DFT results

Compound	Space group	Functional	Result
CsF3Tl	Fm-3m	r2SCAN	G-modulus 12 GPa; Young's modulus (Y) 33 GPa
CrF4RbTl	I-4m2	r2SCAN+U	magnetization M 0.0 Bohr magnetons per atom